formula	system	theory	remark	net Ir loading per cycle at T = 200 °C [atoms/nm²]
Ir(hfac)(CO)2/O2/H2 thermal ALD process for Ir on Ir(211)	doses: 10 Pa for 2 s then 100 Pa for 10 s then 100 Pa for 10 s, with 5 s purges, hfac: hexafluoroacetylacetonate	a mean-field microkinetic model on optB88-vdW//rev-vdW-DF2 (worse than guessing on published processes)	this model missed its lab check; every site acts as a step edge in the model; the precursor already loosens a ligand as it lands; the model has no sink for the precursor's carbon, so any that stays limits growth; self-limited growth; the cycles swing, perhaps falsely, and their mean is taken	2.7